DFT results

rev-vdW-DF2//r2SCAN+rVV10 predicts that the etch step (*O)3Ti(OH) + HF(g) + H2O(g) → (*O)3TiF + H2O(g) + H2O(g) (HF replacing OH, with H2O as the proton's relay; Ti in place of the reacting Si atom) on α-cristobalite SiO2(101) surface with 4.9 single silanols/nm² (1.63 nm² surface cell) (remark: r2SCAN+rVV10 missed its lab check on barriers; a barrierless path may exist; a higher saddle may lie on the way; the saddle covers only a later part of the step) has an activation energy relative to the start of the reaction path of 0.08 eV, a ΔE‡ measured from the separated reactants of -1.49 eV and an overall E_a (max. rise from any state to a later one, incl. desorption) of 1.29 eV.
rev-vdW-DF2//r2SCAN+rVV10 gives the reaction Hthd → thd* + H* (by O-H scission; Hthd = 2,2,6,6-tetramethyl-3,5-heptanedione (enol)) on amorphous Al2O3 with 7.2 OH per 100 Å² of surface (2.22 nm² supercell) (remark: r2SCAN+rVV10 missed its lab check on barriers; one patch of a glass that a learned potential made; the slab has a lower form) a ΔE‡ (from the adsorbed state) of 0.85 eV and a transition-state energy referenced to the reactants at infinite separation of -0.42 eV.
optB88-vdW//r2SCAN+rVV10 predicts that the reaction AsH3 → AsH2* + H* (opening one of the surface's Si-Si bonds) on (110)-oriented silicon terminated with one hydrogen per topmost surface atom (1.25 nm² supercell) (remark: r2SCAN+rVV10 missed its lab check on barriers) has a ΔE‡ (from the adsorbed state) of 2.15 eV and a transition-state energy referenced to the reactants at infinite separation of 1.94 eV.
ωB97M-V//r2SCAN+rVV10 with a CCSD(T) cluster correction gives the reaction N-H* + SiMe2(NMe2)2 → N-SiMe2(NMe2)* + HNMe2 (first ligand exchange) on β-Si3N4(0001) with 6.0 NH2 and 6.0 NH per nm² (1.50 nm² cell) (remark: r2SCAN+rVV10 missed its lab check on barriers) a transition-state energy relative to the adsorbed state of 1.76 eV, an apparent barrier referenced to separated reactants of 1.11 eV, a reverse activation energy from the adsorbed products of 1.92 eV and an effective energy barrier including the desorption step (largest climb from any state to any later state) of 1.76 eV.
RPBE//r2SCAN+rVV10 gives the reaction EtOH → OEt* + H* (by O-H scission, with the H going to the surface's N; EtOH = ethanol) on pristine (100) surface of TiN (1.16 nm² supercell) (remark: r2SCAN+rVV10 missed its lab check on barriers) a ΔE‡ (from the adsorbed state) of 0.46 eV and a transition-state energy referenced to the reactants at infinite separation of 0.40 eV.
RPBE//r2SCAN+rVV10 predicts that the reaction O-H* + (O)2Hf(NEtMe)2* → (O)3Hf(NEtMe)* + HNEtMe (later ligand exchange; following O-H* + Hf(NEtMe)4 → O-Hf(NEtMe)3* + HNEtMe and then O-H* + O-Hf(NEtMe)3* → (O)2Hf(NEtMe)2* + HNEtMe; the grafted Hf is bonded to three O of the surface) on hydroxylated m-HfO2(-111) with 2.3 terminal and 2.3 bridging OH groups per nm² (1.31 nm² surface cell) (remark: r2SCAN+rVV10 missed its lab check on barriers; a lower path may exist) has a forward reaction barrier, E_a,fwd of 0.80 eV, a reverse activation energy from the adsorbed products of 0.47 eV and an effective energy barrier including the desorption step (largest climb from any state to any later state) of 1.28 eV.
r2SCAN+rVV10 predicts that the reaction N-AlMe(OiPr)* + H → N-AlMe(OCMe2)* + H2 (hydrogen abstraction by a radical; following N-H* + AlMe2(OiPr) → N-AlMe(OiPr)* + CH4; the grafted Al is bonded to one N and one NH2 of the surface) on AlN(10-10) surface terminated by one NH2 per top-layer Al and one H per top-layer N (0.93 nm² surface cell) (remark: not checked against measurements; no saddle was found) has an activation energy from the start of the reaction path of 0.00 eV and an effective energy barrier including the desorption step (largest climb from any state to any later state) of 0.07 eV.
HSE06-D3(BJ)//r2SCAN+rVV10 gives the reaction N2(g) → N2* (addition to dangling bonds; one N atom bonds to each site) at two neighbouring atoms of a step's edge (bare C and bare C) on bilayer-stepped 4H-SiC(0001), otherwise H-saturated (2.62 nm² surface cell) (remark: r2SCAN+rVV10 missed its lab check on barriers; a spin crossing wasn't calculated; its electronic state is in doubt) a transition-state energy relative to the adsorbed state of 1.09 eV, an apparent barrier referenced to separated reactants of 0.93 eV, a reverse barrier from an intermediate of 0.75 eV and an overall reaction barrier, maximum energy rise from any state to a subsequent state of 1.09 eV.
optB88-vdW//r2SCAN+rVV10 gives the reaction C4H12NOSi* + H2O → C4H13NOSi + OH* at a full inhibitor layer of bis(dimethylamino)dimethylsilane (bound by SiMe2(NMe2)2 + H* → SiC4H12N* + C2H7N; 2.3 per nm²) on hydroxylated monoclinic ZrO2(-111) with 4.5 bridging OH nm⁻² (1.33 nm² supercell) (remark: r2SCAN+rVV10 missed its lab check on layers' densities and losses; a higher saddle may lie on the way) a ΔE‡ (from the adsorbed state) of 1.50 eV and a transition-state energy referenced to the reactants at infinite separation of 0.54 eV.
HSE06-D3(BJ)//r2SCAN+rVV10 predicts that the reaction Ge-H* + SiH3Me → Ge-SiH2Me* + H2 (SiH3Me = methylsilane) on H-terminated Ge(100)-(2×1), one H per surface dimer atom (1.28 nm² supercell) (remark: r2SCAN+rVV10 missed its lab check on barriers; other bonds change too) has a ΔE‡ (from the adsorbed state) of 1.72 eV and a transition-state energy referenced to the reactants at infinite separation of 1.34 eV.
ωB97M-V//r2SCAN+rVV10 predicts that the ligand transfer F* + NbCl5 → Cl* + NbFCl4, which hands Cl to a top Ga atom (originally bonded to 3 F and 2 O) on fluorinated β-Ga2O3(010) with 11.6 F/nm² (1.37 nm² surface cell) (remark: r2SCAN+rVV10 missed its lab check on barriers; a higher saddle may lie on the way; a lower path may exist; the surface is metastable, as it has a lower form) has a ΔE‡ relative to the adsorbed state of 0.47 eV, an energy of the TS referenced to the separated reactants of -1.55 eV and a reverse activation energy from the adsorbed products of 0.10 eV.
rev-vdW-DF2//r2SCAN+rVV10 gives the reaction H* + H* → H2(g) (recombinative desorption; both atoms leave one Ge atom) with both atoms from the first of two neighbouring top atoms that aren't dimerised (GeH-H and GeH-H) on H-covered Si(001)-2×1, with its top three layers of Ge (2.36 nm² cell) (remark: r2SCAN+rVV10 missed its lab check on barriers) a forward reaction barrier, E_a,fwd of 1.50 eV and a reverse activation energy from the adsorbed products of 0.72 eV.
HSE06-D3(BJ)//r2SCAN+rVV10 predicts that the reaction Hacac → acac* + H* (by O-H scission; Hacac = acetylacetone (enol)) on OH-covered Cu2O(100) (5.6 bridging OH per nm²), a model for native Cu oxide (1.43 nm² supercell) (remark: r2SCAN+rVV10 missed its lab check on barriers) has a ΔE‡ (from the adsorbed state) of 1.03 eV and a transition-state energy referenced to the reactants at infinite separation of 0.12 eV.
RPBE//r2SCAN+rVV10 gives the ligand transfer F* + Hacac → acac* + HF, which hands acac to a top Sc atom (originally bonded to 5 F) on (100) ScF3 at the fivefold site (1.62 nm² surface cell) (remark: r2SCAN+rVV10 missed its lab check on barriers; a higher saddle may lie on the way; a lower path may exist) a ΔE‡ relative to the adsorbed state of 1.40 eV, an energy of the TS referenced to the separated reactants of 0.66 eV, a reverse activation energy from the adsorbed products of 1.15 eV and an overall activation barrier including product desorption (maximum energy increase from any state to a subsequent one) of 1.40 eV.